Calculated properties

r²SCAN gives Sn2InPt2PdY3 (Amm2, orthorhombic) an average Bader volume of Y of 15.2 Å³, an average Bader volume of Pd of 21.8 Å³, an average Bader volume of Pt of 28.5 Å³, an average Bader volume of In of 22.2 Å³ and an average Bader volume of Sn of 23.8 Å³. r²SCAN predicts that Li2HfF6 (P-31m) has an average Bader volume of Li of 2.9 Å³, an average Bader volume of Hf of 9.7 Å³ and an average Bader volume of F of 13.7 Å³.